Calculated properties

When the reaction Sc* + 3 F* + 3 Al(CH3)3(g) → Sc vacancy + Sc(CH3)3(g) + 3 AlF(CH3)2(g) at a top Sc atom (originally bonded to 6 F) on ScF3(100) (6-fold coordinated site) (1.62 nm² surface cell) is calculated with r2SCAN+rVV10 (remark: this method missed its lab check on which materials etch; includes a rearrangement of the surface; the vacancy's form may be peculiar to r2SCAN+rVV10), the total reaction energy per atom removed is 6.21 eV.
We ran rev-vdW-DF2//r2SCAN+rVV10 on the reaction Y* + 3 F* + 2 Al(CH3)3(g) → Y vacancy + YF(CH3)2(g) + 2 AlF(CH3)2(g) at a top Y atom (originally bonded to 8 F) on YF3(010) (1.66 nm² cell) (remark: r2SCAN+rVV10 missed its lab check on which materials etch) and found that its total reaction energy per atom removed is 6.77 eV.
We ran ωB97M-V//r2SCAN+rVV10 on the reaction Al* + 3 F* + 2 Hhfac(g) → Al vacancy + AlF(hfac)2(g) + 2 HF(g) at a top Al atom (originally bonded to 3 F and 3 O) on fluorinated α-Al2O3 (0001) surface with an F coverage of 10.2 nm⁻² (reconstructed surface, 1.37 nm² cell) (remark: r2SCAN+rVV10 missed its lab check on which materials etch; the starting site has a lower form; the surface has many rebuilt forms, and lower ones may exist) and found that its total reaction energy per atom removed is 3.50 eV.
When the reaction Al* + 3 F* + 3 SiH4(g) → AlH3(g) + 3 SiH3F(g) at the added Al atom (originally bonded to 5 F) on α-AlF3(01-12) with one added AlF3 unit (1.92 nm² cell) is calculated with HSE06-D3(BJ)//r2SCAN+rVV10 (remark: r2SCAN+rVV10 missed its lab check on which materials etch), the total reaction energy per atom removed is 5.01 eV.